Computed values

Calculations on Ti<sub>2</sub>ZrS<sub>4</sub>Se<sub>2</sub> [P3m1, #156] (biaxial ε<sub>∥</sub> = +0.5%, (0001) plane) with r²SCAN+D3(BJ) yield a perpendicular strain ε<sub>⊥</sub> along the (0001) normal of -0.248 %.